Calculated properties

[PET-OMat-S (machine-learned potential)] Al2CuSrSi (C2): V/N = 20 Å^3/atom